Relaxed structures from a DFT study of Co on Mg's site in MgO (Fm-3m)

They can include metastable forms, forms that only their symmetry keeps from distorting, and reference structures, such as a clean host or a free molecule. Many lattices were held, and may come from another functional. Learned potentials proposed many of the starting structures, and made any amorphous part.

A supercell with the defect (1 Co, 79 Mg and 80 O atoms, charge +2, net moment 1 μB), relaxed in HSE06:
160
Lattice="4.2038 8.4076 -8.4076 8.4076 8.4076 4.2038 8.4076 -8.4076 4.2038" pbc="T T T"
Mg 4.204 6.287 -6.289
O 6.293 6.315 -6.319
Mg 6.322 8.405 -6.29
O 8.422 2.081 -4.203
Mg 10.493 2.12 -4.204
O 2.102 4.204 -4.204
Mg 4.201 4.202 -4.201
O 6.302 4.204 -4.207
Mg 8.405 4.205 -4.207
O 10.531 4.19 -4.206
O 4.205 6.327 -4.218
Mg 6.307 6.302 -4.203
O 8.405 6.306 -4.213
Mg 10.505 6.315 -4.207
O 6.281 8.407 -4.223
Mg 8.408 8.408 -4.211
O 10.504 8.408 -4.213
O 8.404 10.509 -4.213
Mg 10.505 10.5 -4.207
O 10.531 12.626 -4.206
O 12.61 -0.002 -2.285
Mg 6.306 0 -2.102
O 8.426 0 -2.126
Mg 10.494 0 -2.086
O 2.089 2.091 -2.091
Mg 4.204 2.106 -2.104
O 6.306 2.098 -2.102
Mg 8.407 2.106 -2.1
O 10.521 2.091 -2.114
Mg 12.609 2.121 -2.085
O 14.699 2.089 -2.117
O 4.201 4.204 -2.098
Mg 6.306 4.204 -2.102
O 8.411 4.204 -2.105
Mg 10.506 4.207 -2.1
O 12.609 4.189 -2.124
Mg 14.715 4.207 -2.1
O 6.306 6.31 -2.102
Mg 8.406 6.301 -2.114
O 10.506 6.306 -2.104
Mg 12.608 6.316 -2.097
O 14.712 6.306 -2.098
Mg 16.813 6.303 -2.101
Mg 6.306 8.408 -2.102
O 8.402 8.408 -2.121
Mg 10.511 8.408 -2.114
O 12.603 8.408 -2.097
Mg 14.701 8.408 -2.103
O 16.831 8.408 -2.074
Mg 8.406 10.515 -2.114
O 10.506 10.51 -2.104
Mg 12.608 10.5 -2.097
O 14.712 10.51 -2.098
Mg 16.812 10.514 -2.102
Mg 10.507 12.608 -2.1
O 12.609 12.626 -2.124
Mg 14.715 12.608 -2.099
Mg 8.407 8.408 -0.078
Mg 6.318 -2.107 -0.001
O 8.416 -2.102 -0.003
Mg 10.51 -2.105 0.003
Co 0 0 0
O 1.919 -0.001 -0.001
Mg 4.281 -0.001 -0.001
O 6.325 0 -0.005
Mg 8.414 0 0
O 10.537 0 -0.015
Mg 2.119 2.12 -0.002
O 4.189 2.08 -0.001
Mg 6.318 2.107 -0.001
O 8.416 2.102 -0.002
Mg 10.509 2.105 0.003
O 12.612 2.08 -0.015
Mg 14.714 2.105 0
Mg 4.207 4.206 0.003
O 6.31 4.204 0.004
Mg 8.41 4.202 -0.002
O 10.51 4.204 0
Mg 12.609 4.205 0.002
O 14.709 4.203 -0.004
Mg 16.812 4.202 -0.003
Mg 6.305 6.303 0
O 8.407 6.328 0.015
Mg 10.51 6.302 -0.003
O 12.603 6.305 0.002
Mg 14.701 6.3 0.001
O 16.83 6.327 0.001
Mg 18.9 6.287 0.002
O 10.482 8.408 0.015
Mg 12.605 8.408 0
O 14.694 8.408 0.005
Mg 16.737 8.408 0.001
O 19.1 8.409 0.001
Mg 10.509 10.513 -0.003
O 12.603 10.51 0.003
Mg 14.701 10.515 0.001
Mg 12.612 -0.001 0.078
O 4.204 -4.204 2.102
Mg 6.304 -4.2 2.099
O 8.41 -4.218 2.124
Mg 10.512 -4.2 2.1
Mg 4.207 -2.106 2.102
O 6.307 -2.102 2.098
Mg 8.411 -2.092 2.097
O 10.513 -2.102 2.104
Mg 12.613 -2.107 2.114
O 4.188 0 2.074
Mg 6.318 0 2.103
O 8.416 0 2.097
Mg 10.508 0 2.114
O 12.617 0 2.121
Mg 4.206 2.105 2.101
O 6.307 2.102 2.098
Mg 8.411 2.092 2.097
O 10.513 2.102 2.104
Mg 12.613 2.107 2.114
O 14.713 2.098 2.102
O 4.204 4.204 2.102
Mg 6.304 4.201 2.099
O 8.41 4.218 2.124
Mg 10.513 4.2 2.1
O 12.608 4.204 2.105
Mg 14.713 4.204 2.102
O 16.818 4.204 2.098
O 6.32 6.319 2.117
Mg 8.41 6.287 2.085
O 10.498 6.317 2.114
Mg 12.612 6.302 2.1
O 14.713 6.309 2.102
Mg 16.815 6.302 2.104
O 18.93 6.317 2.091
Mg 10.525 8.408 2.086
O 12.593 8.408 2.126
O 8.409 8.409 2.285
O 8.406 -6.487 4.203
O 10.487 -4.218 4.206
Mg 8.407 -4.124 4.204
O 8.408 -2.087 4.204
Mg 10.514 -2.092 4.207
O 12.615 -2.102 4.213
Mg 8.408 0 4.204
O 10.514 0 4.213
Mg 12.611 0 4.211
O 14.738 0 4.223
O 8.408 2.087 4.204
Mg 10.514 2.092 4.207
O 12.614 2.102 4.213
Mg 14.712 2.106 4.203
O 16.814 2.081 4.218
Mg 8.408 4.124 4.204
O 10.488 4.218 4.206
Mg 12.614 4.202 4.207
O 14.717 4.204 4.207
Mg 16.818 4.205 4.201
Mg 10.526 6.288 4.204
O 12.597 6.327 4.203
O 8.409 6.487 4.205
Mg 14.697 0.003 6.29
O 14.726 2.092 6.319
Mg 16.815 2.12 6.289
